| compound | space group | functional | result | experiment |
|---|---|---|---|---|
| Rb2Mn3Cl12 | Fmmm | DFT (PBE) | net magnetic moment μ 0.65 μ_B/atom | - |
| LiCaYF6 | P-6 | r2SCAN meta-GGA | formation enthalpy -4.09 eV/atom | - |
| monoclinic LiBO2 | - | DFT (PBE) | formation enthalpy -2.39 eV/atom | formation enthalpy -1017.9 kJ/mol |
| calcite-type AlBO3 | - | an optimally tuned hybrid (PBE-based) | computed difference between the minimum direct gap and the fundamental gap with the optimally tuned hybrid functional 0.12 eV; tuned percentage of short-range HF exchange 35.2 %; quadratic spread of the Wannier function used to tune the functional 0.80 Å² | - |
| MnGa2 | P4/mmm | DFT (PBE) | net magnetic moment μ 0.00 μ_B/atom | - |
| Rb2Cu4TeS3 | P4/mmm | r2SCAN meta-GGA | computed band gap E_g 0.00 eV | - |
| RbMgRu4SiAs3 | I4/mmm | PBEsol, at 300 K with vibrations | PBEsol volume at 300 K including vibrational effects 19.40 Å³/atom | - |
| B2F4 | P21/c | HSE06 hybrid DFT | computed direct band gap 6.79 eV | - |